Simulation summary

We ran v2-sregTM on TaPt (space group Pmma) and found that its density of electronic states g(E) within roughly 0.4 eV on either side of the Fermi level is 0.557 states/eV per atom.
We ran PBEsol on a neutral Ta vacancy in Ta4NiAl (space group P4/mcc) (24-atom cell) (remark: doubtful: the average over energy may be far from the value at the Fermi level itself, and can even change the other way) and found that its density of electronic states g(E) within roughly 0.4 eV on either side of the Fermi level is 0.816 states/eV per atom.
When a neutral O monovacancy (VO) (site 1 of 2) in Ba6NO3F2 (space group C2/m) (36-atom simulation cell) is calculated with LDA, the density of electronic states g(E) within roughly 0.4 eV on either side of the Fermi level is 0.255 states/eV per atom.
We ran PBEsol on neutral antisite La on the Cu sublattice (LaCu) in La4CuZn (space group P4/mmm) (24-atom simulation cell) and found that its density of electronic states g(E) within roughly 0.4 eV on either side of the Fermi level is 1.105 states/eV per atom.